Computed values

- tetragonal AgLi<sub>2</sub>PS<sub>4</sub> (I-42m, tetragonal): DFT (PBEsol) heat of formation -0.71 eV per atom
- trigonal CsLaO<sub>8</sub>S<sub>2</sub> (P-3m1, trigonal): DFT (LDA) heat of formation -2.44 eV per atom
- FePt5 (Cmmm): DFT (PBEsol) heat of formation -0.14 eV per atom
- tetragonal HfNbSn (I4mm, tetragonal): DFT (r2SCAN) heat of formation -0.25 eV per atom